First-principles data

CdAl₄P₄Te (R3m), +2% uniaxial strain along [11-20]
functional: r2SCAN
energy relative to the unstrained cell: 3.041 meV/atom
uniaxial stress, positive in tension: 2.116 GPa

YScAlN3 (P3m1), +1.6% uniaxial strain along [1-100], other dimensions held
functional: N12
energy relative to the unstrained cell: 2.960 meV/atom
uniaxial stress, positive in tension: 5.649 GPa